{"formula": "amorphous In-Zn oxide (In:Zn = 2:1)", "case": "O atom (neighbours In at 2.12 Å (which has 5 O), In at 2.13 Å (5 O), In at 2.42 Å (5 O), In at 2.49 Å (6 O); 2.44 Å from the defect) at an O vacancy (charge +2; the missing O was bonded to 4 In; nearest metals In at 2.4 Å, In at 2.4 Å, In at 2.7 Å, In at 2.9 Å and Zn at 3.6 Å)", "xc": "DFT-r2SCAN", "remark": "not checked against measurements; a learned potential made the glass; without the cell's charged background, about 0.2 eV higher per unit of positive charge; with the core hole its sign may differ", "initial-state O 1s binding energy relative to the average for oxygen in the defect-free film [eV]": 0.19, "O 1s binding energy shift in the initial-state approximation, relative to the same atom without the defect [eV]": 0.67}
{"formula": "amorphous oxide with a metal composition of In:Ga:Zn = 1:4:1", "case": "O atom (bonded to 1 In and 2 Ga; 2.52 Å from the defect) (the higher in shift of 2 such) at an O vacancy holding one H (charge -1; as H on metal; the missing O was bonded to 1 In and 2 Ga; nearest metals Ga at 1.8 Å, Ga at 2.0 Å, In at 2.5 Å, Zn at 3.3 Å and Ga at 3.4 Å)", "xc": "DFT-r2SCAN", "remark": "not checked against measurements; a learned potential made the glass; it may ionize in a larger cell; metals trap two of the electrons, and in HSE06 such forms are almost never as stable as charge +1; without the cell's charged background, about 0.2 eV higher per unit of positive charge; with the core hole its sign may differ", "initial-state O 1s binding energy relative to the average for oxygen in the defect-free film [eV]": 0.10, "O 1s binding energy shift in the initial-state approximation, relative to the same atom without the defect [eV]": 0.32}
{"formula": "amorphous oxide with a metal composition of In:Ga:Zn = 2:1:2", "case": "O atom (bonded to 2 In and 1 Ga; 3.27 Å from the defect) at interstitial H (charge +1; as a hydroxyl; nearest metals Zn at 2.4 Å, In at 2.7 Å, In at 2.7 Å, In at 2.8 Å and Zn at 2.9 Å)", "xc": "DFT-r2SCAN", "remark": "not checked against measurements; a learned potential made the glass; without the cell's charged background, about 0.2 eV higher per unit of positive charge; with the core hole its sign may differ", "initial-state O 1s binding energy relative to the average for oxygen in the defect-free film [eV]": -0.31, "O 1s binding energy shift in the initial-state approximation, relative to the same atom without the defect [eV]": -0.14}
{"formula": "amorphous oxide with a metal composition of In:Ga:Zn = 2:3:1", "case": "O atom (bonded to 1 In and 2 Ga; 3.73 Å from the defect) at an O vacancy (charge 0; the missing O was bonded to 1 In, 1 Ga and 1 Zn; nearest metals In at 1.8 Å, Ga at 2.0 Å, Zn at 2.2 Å, In at 3.3 Å and In at 3.5 Å)", "xc": "DFT-r2SCAN", "remark": "not checked against measurements; a learned potential made the glass; includes a lasting rearrangement of the glass; with the core hole its sign may differ", "initial-state O 1s binding energy relative to the average for oxygen in the defect-free film [eV]": 0.14, "O 1s binding energy shift in the initial-state approximation, relative to the same atom without the defect [eV]": 0.13}
{"formula": "amorphous Ga-Zn oxide (Ga:Zn = 2:1)", "case": "O atom (bonded to 3 Ga; 3.55 Å from the defect) at interstitial H (charge -1; as H on metal; nearest metals Ga at 1.5 Å, Ga at 3.3 Å, Zn at 3.3 Å, Ga at 3.3 Å and Ga at 3.4 Å)", "xc": "DFT-r2SCAN", "remark": "not checked against measurements; a learned potential made the glass; usually not the lowest form at this charge; includes a lasting rearrangement of the glass; without the cell's charged background, about 0.2 eV higher per unit of positive charge; with the core hole its sign may differ", "initial-state O 1s binding energy relative to the average for oxygen in the defect-free film [eV]": -0.24, "O 1s binding energy shift in the initial-state approximation, relative to the same atom without the defect [eV]": -0.53}
{"formula": "amorphous oxide with a metal composition of In:Ga:Zn = 5:1:6", "case": "O atom (bonded to 2 In and 2 Zn; 3.21 Å from the defect) at interstitial H (charge -1; as H on metal; nearest metals Zn at 1.7 Å, Zn at 1.9 Å, In at 2.3 Å, Zn at 2.5 Å and Zn at 3.1 Å)", "xc": "DFT-r2SCAN", "remark": "not checked against measurements; a learned potential made the glass; usually not the lowest form at this charge; includes a lasting rearrangement of the glass; without the cell's charged background, about 0.2 eV higher per unit of positive charge; with the core hole its sign may differ", "initial-state O 1s binding energy relative to the average for oxygen in the defect-free film [eV]": 0.10, "O 1s binding energy shift in the initial-state approximation, relative to the same atom without the defect [eV]": 0.07}
{"formula": "In-Ga-O in the amorphous phase (In:Ga at. ratio 1:5)", "case": "O atom (bonded to 1 In and 2 Ga; 3.97 Å from the defect) at an O vacancy (charge +2; the missing O was bonded to 3 Ga; nearest metals Ga at 1.9 Å, Ga at 2.2 Å, Ga at 2.8 Å, Ga at 3.0 Å and Ga at 3.3 Å)", "xc": "DFT-r2SCAN", "remark": "not checked against measurements; a learned potential made the glass; includes a lasting rearrangement of the glass; without the cell's charged background, about 0.2 eV higher per unit of positive charge; with the core hole its sign may differ", "initial-state O 1s binding energy relative to the average for oxygen in the defect-free film [eV]": -0.30, "O 1s binding energy shift in the initial-state approximation, relative to the same atom without the defect [eV]": -0.18}
{"formula": "amorphous oxide with a metal composition of In:Ga:Zn = 2:1:3", "case": "O atom (bonded to 1 In, 1 Ga and 1 Zn; 3.40 Å from the defect) at interstitial H (charge +1; as a hydroxyl; nearest metals In at 2.6 Å, Ga at 2.6 Å, In at 2.7 Å, In at 3.1 Å and In at 3.2 Å)", "xc": "DFT-r2SCAN", "remark": "not checked against measurements; a learned potential made the glass; includes a lasting rearrangement of the glass; without the cell's charged background, about 0.2 eV higher per unit of positive charge; with the core hole its sign may differ", "initial-state O 1s binding energy relative to the average for oxygen in the defect-free film [eV]": 0.29, "O 1s binding energy shift in the initial-state approximation, relative to the same atom without the defect [eV]": 0.06}
{"formula": "amorphous oxide with a metal composition of In:Ga:Zn = 1:1:4", "case": "O atom (bonded to 1 Ga and 2 Zn; 2.95 Å from the defect) at an O vacancy holding one H (charge +1; as H on metal; the missing O was bonded to 2 Ga and 2 Zn; nearest metals Ga at 1.8 Å, Ga at 1.9 Å, Zn at 2.5 Å, Zn at 2.7 Å and Zn at 3.3 Å)", "xc": "DFT-r2SCAN", "remark": "not checked against measurements; a learned potential made the glass; includes a lasting rearrangement of the glass; without the cell's charged background, about 0.2 eV higher per unit of positive charge; with the core hole its sign may differ", "initial-state O 1s binding energy relative to the average for oxygen in the defect-free film [eV]": 0.10, "O 1s binding energy shift in the initial-state approximation, relative to the same atom without the defect [eV]": -0.02}
{"formula": "Ga-Zn-O in the amorphous phase (Ga:Zn at. ratio 1:2)", "case": "O atom (bonded to 1 Ga and 3 Zn; 2.89 Å from the defect) at an O vacancy holding two H (charge +2; as one H on metal and a hydroxyl; the missing O was bonded to 1 Ga and 3 Zn; nearest metals Ga at 1.7 Å, Zn at 2.1 Å, Zn at 2.3 Å, Zn at 2.9 Å and Ga at 3.4 Å)", "xc": "DFT-r2SCAN", "remark": "not checked against measurements; a learned potential made the glass; without the cell's charged background, about 0.2 eV higher per unit of positive charge; with the core hole its sign may differ", "initial-state O 1s binding energy relative to the average for oxygen in the defect-free film [eV]": 0.85, "O 1s binding energy shift in the initial-state approximation, relative to the same atom without the defect [eV]": 0.10}
{"formula": "Ga2O3 in the amorphous state", "case": "O atom (neighbours Ga at 1.81 Å (which has 4 O), Ga at 1.91 Å (6 O), Ga at 1.95 Å (5 O)), defect-free, quenched sample 5", "xc": "DFT-r2SCAN", "remark": "not checked against measurements; a learned potential made the glass", "initial-state O 1s binding energy relative to the average for oxygen in the defect-free film [eV]": -0.12}
{"formula": "Ga-Zn-O in the amorphous phase (Ga:Zn at. ratio 1:1)", "case": "O atom (bonded to 3 Ga; 2.92 Å from the defect) at interstitial H (charge -1; as a hydroxyl; nearest metals Zn at 2.4 Å, Ga at 2.5 Å, Ga at 2.6 Å, Zn at 2.6 Å and Ga at 2.9 Å)", "xc": "DFT-r2SCAN", "remark": "not checked against measurements; a learned potential made the glass; metals trap two of the electrons; without the cell's charged background, about 0.2 eV higher per unit of positive charge; with the core hole its sign may differ", "initial-state O 1s binding energy relative to the average for oxygen in the defect-free film [eV]": -0.02, "O 1s binding energy shift in the initial-state approximation, relative to the same atom without the defect [eV]": -0.16}
{"formula": "In-Ga-O in the amorphous phase (In:Ga at. ratio 2:1)", "case": "O atom (bonded to 3 In and 1 Ga; 3.24 Å from the defect) at an O vacancy (charge +2; the missing O was bonded to 2 In and 2 Ga; nearest metals In at 2.1 Å, Ga at 2.2 Å, In at 2.2 Å, Ga at 2.5 Å and Ga at 3.7 Å)", "xc": "DFT-r2SCAN", "remark": "not checked against measurements; a learned potential made the glass; without the cell's charged background, about 0.2 eV higher per unit of positive charge; with the core hole its sign may differ", "initial-state O 1s binding energy relative to the average for oxygen in the defect-free film [eV]": 0.83, "O 1s binding energy shift in the initial-state approximation, relative to the same atom without the defect [eV]": 0.31}
{"formula": "amorphous In-Ga-Zn oxide (In:Ga:Zn = 3:2:1)", "case": "O atom (bonded to 3 In and 1 Zn; 2.55 Å from the defect) at an O vacancy holding two H (charge 0; as two H on metals; the missing O was bonded to 2 In and 1 Ga; nearest metals Ga at 2.0 Å, In at 2.0 Å, In at 2.2 Å, Ga at 3.2 Å and Ga at 3.4 Å)", "xc": "DFT-r2SCAN", "remark": "not checked against measurements; a learned potential made the glass; with the core hole its sign may differ", "initial-state O 1s binding energy relative to the average for oxygen in the defect-free film [eV]": -0.26, "O 1s binding energy shift in the initial-state approximation, relative to the same atom without the defect [eV]": 0.00}
{"formula": "In-Ga-O in the amorphous phase (In:Ga at. ratio 3:1)", "case": "O atom (bonded to 3 In and 1 Ga; 3.03 Å from the defect) at an O vacancy holding two H (charge 0; as two H on metals; the missing O was bonded to 2 In and 2 Ga; nearest metals Ga at 1.8 Å, In at 2.3 Å, Ga at 2.5 Å, In at 2.6 Å and Ga at 3.5 Å)", "xc": "DFT-r2SCAN", "remark": "not checked against measurements; a learned potential made the glass; with the core hole its sign may differ", "initial-state O 1s binding energy relative to the average for oxygen in the defect-free film [eV]": 0.55, "O 1s binding energy shift in the initial-state approximation, relative to the same atom without the defect [eV]": 0.19}
{"formula": "In-Ga-O in the amorphous phase (In:Ga at. ratio 1:1)", "case": "O atom (bonded to 3 Ga; 3.38 Å from the defect) at an O vacancy holding one H (charge +1; as H on metal; the missing O was bonded to 1 In and 2 Ga; nearest metals Ga at 1.9 Å, Ga at 1.9 Å, In at 2.4 Å, In at 3.4 Å and Ga at 3.5 Å)", "xc": "DFT-r2SCAN", "remark": "not checked against measurements; a learned potential made the glass; without the cell's charged background, about 0.2 eV higher per unit of positive charge; with the core hole its sign may differ", "initial-state O 1s binding energy relative to the average for oxygen in the defect-free film [eV]": 0.43, "O 1s binding energy shift in the initial-state approximation, relative to the same atom without the defect [eV]": 0.04}
{"formula": "Ga-Zn-O in the amorphous phase (Ga:Zn at. ratio 5:1)", "case": "O atom (bonded to 3 Ga; 3.57 Å from the defect) at an O vacancy (charge 0; the missing O was bonded to 1 Ga and 2 Zn; nearest metals Ga at 1.5 Å, Zn at 1.6 Å, Zn at 2.5 Å, Ga at 3.2 Å and Ga at 3.5 Å)", "xc": "DFT-r2SCAN", "remark": "not checked against measurements; a learned potential made the glass; with the core hole its sign may differ", "initial-state O 1s binding energy relative to the average for oxygen in the defect-free film [eV]": 0.21, "O 1s binding energy shift in the initial-state approximation, relative to the same atom without the defect [eV]": 0.03}
{"formula": "amorphous In-Ga-Zn oxide (In:Ga:Zn = 3:1:1)", "case": "O atom (bonded to 3 In; to 2 In and 1 Zn without the defect; 2.13 Å from the defect) at interstitial H (charge -1; as H on metal; nearest metals Zn at 1.6 Å, In at 1.9 Å, In at 3.0 Å, In at 3.4 Å and In at 3.5 Å)", "xc": "DFT-r2SCAN", "remark": "not checked against measurements; a learned potential made the glass; usually not the lowest form at this charge; without the cell's charged background, about 0.2 eV higher per unit of positive charge; with the core hole its sign may differ", "initial-state O 1s binding energy relative to the average for oxygen in the defect-free film [eV]": -0.55, "O 1s binding energy shift in the initial-state approximation, relative to the same atom without the defect [eV]": -0.61}
{"formula": "amorphous oxide with a metal composition of In:Ga:Zn = 1:2:1", "case": "interstitial H (charge -1; with two electrons trapped on metals)", "xc": "DFT-r2SCAN", "remark": "not checked against measurements; a learned potential made the glass; without the cell's charged background, about 0.2 eV higher per unit of positive charge; with the core hole its sign may differ; some sites may ionize in a larger cell; most sites include a lasting rearrangement of the glass; most sites are probably less stable than at charge +1", "ΔBE(O 1s) (initial state, with defect minus without for the same atoms, mean over non-OH O at r ≤ 4 Å from the defect, 33-site average) [eV]": -0.04, "initial-state O 1s core-level shift (CLS) in binding energy, averaged over non-OH O within a 4 Å radius of the defect versus the same atoms in the pristine host, lowest among 33 defect sites [eV]": -0.32, "defect-induced change in the average initial-state 1s binding energy of the same non-hydroxyl oxygen atoms within 4 Å of the defect (maximum across 33 sites) [eV]": 0.24}
{"formula": "low-density amorphous InGaZnO4 (5.24 g/cm³)", "case": "O atom (bonded to 2 Ga and 1 Zn; 2.97 Å from the defect) at an O vacancy holding one H (charge -1; as H on metal; the missing O was bonded to 2 In and 1 Zn; nearest metals In at 1.5 Å, In at 1.8 Å, Zn at 2.1 Å, Ga at 3.3 Å and Zn at 3.5 Å)", "xc": "DFT-r2SCAN", "remark": "not checked against measurements; a learned potential made the glass; it may ionize in a larger cell; metals trap two of the electrons, and in HSE06 such forms are almost never as stable as charge +1; without the cell's charged background, about 0.2 eV higher per unit of positive charge; with the core hole its sign may differ", "initial-state O 1s binding energy relative to the average for oxygen in the defect-free film [eV]": -0.27, "O 1s binding energy shift in the initial-state approximation, relative to the same atom without the defect [eV]": 0.00}
{"formula": "amorphous In-Ga-Zn oxide (In:Ga:Zn = 1:3:6)", "case": "O atom (bonded to 1 In and 2 Ga; 3.40 Å from the defect) at an O vacancy with one H 3.7 Å away (charge -1; as H on metal; the missing O was bonded to 1 Ga and 3 Zn; the metals nearest to the vacant site are Ga at 1.3 Å, Ga at 1.7 Å, Zn at 2.3 Å, Zn at 3.3 Å and Zn at 3.4 Å)", "xc": "DFT-r2SCAN", "remark": "not checked against measurements; a learned potential made the glass; metals trap two of the electrons, and in HSE06 such forms are almost never as stable as charge +1; without the cell's charged background, about 0.2 eV higher per unit of positive charge; with the core hole its sign may differ", "initial-state O 1s binding energy relative to the average for oxygen in the defect-free film [eV]": 0.32, "O 1s binding energy shift in the initial-state approximation, relative to the same atom without the defect [eV]": 0.11}
{"formula": "amorphous oxide with a metal composition of In:Ga:Zn = 1:3:2", "case": "O atom (bonded to 1 In, 1 Ga and 1 Zn; 3.59 Å from the defect) at interstitial H (charge +1; as a hydroxyl; nearest metals Zn at 2.3 Å, Ga at 2.3 Å, Zn at 2.8 Å, Ga at 2.9 Å and Ga at 3.0 Å)", "xc": "DFT-r2SCAN", "remark": "not checked against measurements; a learned potential made the glass; includes a lasting rearrangement of the glass; without the cell's charged background, about 0.2 eV higher per unit of positive charge; with the core hole its sign may differ", "initial-state O 1s binding energy relative to the average for oxygen in the defect-free film [eV]": -0.14, "O 1s binding energy shift in the initial-state approximation, relative to the same atom without the defect [eV]": -0.06}
{"formula": "In-Ga-O in the amorphous phase (In:Ga at. ratio 1:2)", "case": "O atom (bonded to 1 In and 2 Ga; 3.83 Å from the defect) at interstitial H (charge -1; as H on metal; nearest metals Ga at 1.8 Å, In at 2.0 Å, In at 2.7 Å, Ga at 3.2 Å and In at 3.4 Å)", "xc": "DFT-r2SCAN", "remark": "not checked against measurements; a learned potential made the glass; usually not the lowest form at this charge; without the cell's charged background, about 0.2 eV higher per unit of positive charge; with the core hole its sign may differ", "initial-state O 1s binding energy relative to the average for oxygen in the defect-free film [eV]": -0.38, "O 1s binding energy shift in the initial-state approximation, relative to the same atom without the defect [eV]": -0.04}
{"formula": "amorphous oxide with a metal composition of In:Ga:Zn = 4:2:3", "case": "O atom (bonded to 1 In and 3 Zn; 2.94 Å from the defect) at an O vacancy (charge 0; the missing O was bonded to 1 In, 1 Ga and 2 Zn; nearest metals Ga at 1.5 Å, Zn at 1.7 Å, Zn at 2.1 Å, In at 2.4 Å and Zn at 3.4 Å)", "xc": "DFT-r2SCAN", "remark": "not checked against measurements; a learned potential made the glass; with the core hole its sign may differ", "initial-state O 1s binding energy relative to the average for oxygen in the defect-free film [eV]": -0.29, "O 1s binding energy shift in the initial-state approximation, relative to the same atom without the defect [eV]": 0.12}